First-principles data

* intermetallic V4Al5 [I4/mmm, no. 139]: r2SCAN meta-GGA energy of formation -0.24 eV/atom